First-principles data

1. Ba2P2S6 (P21/c), Cl on S's site, site 4e at 0.14 0.21 0.96, in the growth that favours it most: r2SCAN+rVV10 with HSE06 band edges formation energy with the Fermi level at midgap 1.38 eV
2. weberite-type Ca2O7Sb2, point defect Sb_i, growth conditions giving the lowest defect formation energy: r2SCAN with HSE06 band edges (remark: further charges may be stable) formation energy with the Fermi level at midgap 2.83 eV